In4P2AsSb [P-4m2] / PBE+D3(BJ) / wavenumber of the lowest-lying optical phonon at the Brillouin zone centre (negative if imaginary) 50.16 cm^-1
Ga6P4SbAs [Cm] / GFN1-xTB (tight binding) / wavenumber of the lowest-lying optical phonon at the Brillouin zone centre (negative if imaginary) 55.48 cm^-1
CuBiCl4 [C2/m] / DFT-LDA (remark: doubtful: it relaxed to a cell whose proportions differ from the given one's by over 8%) / wavenumber of the lowest-lying optical phonon at the Brillouin zone centre (negative if imaginary) 14.80 cm^-1
Zn3SSe2 [I-4m2], -3% uniaxial strain along [001], other dimensions held / MACE-MPA-0 (machine-learned potential) / wavenumber of the lowest-lying optical phonon at the Brillouin zone centre (negative if imaginary) 63.66 cm^-1